Within r2SCAN molecular dynamics, the recoil ejection of HF from the surface of α-cristobalite SiO2 (101) face, 4.9 single silanols per square nanometre, after adding 3.7 HF units per square nanometre (kick along the outward normal to the group HF as a whole, which has no covalent bonds to the surface and whose F lies 0.45 Å below the highest atom, 1.63 nm² cell at 0 K, one trajectory after a recoil of 1.359 eV, the departing fragment being the kicked atoms with any ligands that hung on them, less any that have broken away) (remark: may be off, as the trajectory didn't conserve energy well) is found to have a force pulling the departing fragment back at t = 14.8 fs of 0.11 eV/Å, a force pulling the departing fragment back at t = 28.3 fs of 0.16 eV/Å, a force pulling the departing fragment back at t = 43.3 fs of 0.42 eV/Å, a force pulling the departing fragment back at t = 59.8 fs of 0.46 eV/Å, a force pulling the departing fragment back at t = 79.3 fs of 0.51 eV/Å and a force pulling the departing fragment back at t = 101.8 fs of 0.41 eV/Å.
The recoil ejection of HfF from the surface of fluorinated monoclinic HfO2(-111), with 18.3 F per nm², then modified (O replaced by 2 F: 2.3 per nm²) (kick along the outward normal to the group HfF as a whole, which has 4 Hf-F and 1 Hf-O bonds to the surface and whose Hf lies 2.01 Å below the highest atom, 1.31 nm² cell at 0 K, one trajectory after a recoil of 11.92 eV, the departing fragment being the kicked atoms with any ligands that hung on them, less any that have broken away) was studied in r2SCAN molecular dynamics, where its force pulling the departing fragment back at t = 215.53 fs equals 1.26 eV/Å.
Within r2SCAN molecular dynamics, the recoil ejection of Cu from the surface of initially bare Cu(110), then modified (added Cl: 8.4 per nm²) (kick along the outward normal to the Cu atom, which has 7 Cu-Cu and 2 Cu-Cl bonds to the surface and lies 1.82 Å below the highest atom, 0.72 nm² cell at 0 K, one trajectory after a recoil of 6.24 eV, the departing fragment being the kicked atoms with any ligands that hung on them, less any that have broken away) is found to have a force pulling the departing fragment back at t = 105.14 fs of 1.65 eV/Å, a force pulling the departing fragment back at t = 131.29 fs of 0.20 eV/Å and a force pulling the departing fragment back at t = 162.55 fs of 2.19 eV/Å.
The recoil ejection of WH from the surface of surface obtained by adding 14.2 H atoms per nm² to bare W(110) (kick along the outward normal to the group WH as a whole with ligands that it shared with its neighbours, which has 10 W-W, 2 W-H and 2 H-W bonds to the surface and whose W lies 1.10 Å below the highest atom, 0.85 nm² cell at 0 K, one trajectory after a recoil of 11.74 eV, the departing fragment being the kicked atoms with any ligands that hung on them, less any that have broken away) was studied in r2SCAN molecular dynamics, where its force pulling the departing fragment back at t = 16.19 fs equals 3.98 eV/Å, its force pulling the departing fragment back at t = 31.59 fs equals 3.78 eV/Å, its force pulling the departing fragment back at t = 48.69 fs equals 3.20 eV/Å, its force pulling the departing fragment back at t = 70.22 fs equals 4.12 eV/Å, its force pulling the departing fragment back at t = 94.42 fs equals 2.46 eV/Å and its force pulling the departing fragment back at t = 125.22 fs equals 1.76 eV/Å.
Within r2SCAN molecular dynamics, the recoil ejection of Al from the surface of surface obtained by adding 29.0 H atoms per nm² to bare Al(111) (kick along the outward normal to the Al atom, which has 6 Al-H and 1 Al-Al bonds to the surface and lies 1.93 Å below the highest atom, 0.83 nm² cell at 0 K, one trajectory after a recoil of 6.317 eV, the departing fragment being the kicked atoms with any ligands that hung on them, less any that have broken away) is found to have a force pulling the departing fragment back at t = 87.12 fs of 0.24 eV/Å, a force pulling the departing fragment back at t = 118.08 fs of 0.15 eV/Å and a force pulling the departing fragment back at t = 161.26 fs of 0.06 eV/Å.